Simulation summary

PET-OMat-S (machine-learned potential) run on rhombohedral Fe2Co3 (R-3m) (remark: not the ground state) finished: formation energy = 0.06 eV atom⁻¹
PET-MAD-S 1.6 (machine-learned potential) run on La3Rh2AgIn3 (P-62m), (10-10) surface, 19.6 Å film finished: surface energy σ = 1.08 J/m2
DFT-r2SCAN run on monoclinic YScCu2Te4 (P2/m), La incorporated on the Y sublattice (LaY), 1 out of 4 finished: length of lattice vector a = 6.883 angstrom, length of lattice vector b = 4.292 angstrom, cell length c = 7.528 angstrom, mean dopant–neighbour distance over the 6 closest atoms = 3.149 angstrom, per-atom volume change ΔV/V_0 = 1.581 %
DFT-r2SCAN run on cubic ScZr3O (Pm-3m), Bi incorporated on the Sc sublattice (BiSc), 1 out of 8 finished: density of states within about 0.4 eV of the Fermi energy = 0.908 states/eV per atom
DFT-PBEsol run on tetragonal MoPd6Al (P4/mmm), Pb incorporated on the Mo sublattice (PbMo), 1 out of 4 finished: energy of substitution = -0.88 eV
DFT-PBEsol run on monoclinic Cs2ZnPo2 (C2/c), Cd incorporated on the Zn sublattice (CdZn), 1 out of 6 finished: length of lattice vector a = 10.78 angstrom, length of lattice vector b = 15.40 angstrom, cell length c = 7.346 angstrom, mean dopant–neighbour distance over the 4 closest atoms = 2.915 angstrom, per-atom volume change ΔV/V_0 = 1.055 %
HSEsol run on tetragonal pentatantalum trisilicide, Pb incorporated on the Si sublattice (PbSi) (9-fold site), 16.7% Pb substitution finished: density of states within about 0.4 eV of the Fermi energy = 0.311 states/eV per atom
r²SCAN+D3(BJ)-ATM run on chalcopyrite copper aluminium disulphide, Au incorporated on the Al sublattice (AuAl), 1 out of 8 finished: computed width of the largest electronic gap close to E_F = 2.029 eV, computed energy separation between the highest filled and lowest empty states = 0.000 eV [measured: undoped CuAlS2 (chalcopyrite, I-42d): band gap 3.49 eV]